formula & functional & interband onset energy (interband ε₂ = 1, best-conducting or average polarisation) [eV] \\
\hline
γ''-NbNi$_{3}$ & r2SCAN, for the best-conducting or the mean polarisation & 0.44 \\